Simulation summary

crystal; system; functional; remark; +2/+1 CTL referenced to the VBM of amorphous ZrO2 [eV]
oxygen vacancy near the a-ZrO2/a-Al2O3 interface; within non-crystalline Al2O3, 5.2 Å from interface no. 1; HSE; "one site in one model; a metastable level; a nearby site is lower; a lower state of another sort isn't counted; a lower structure may be missing; this method missed its lab check"; 2.80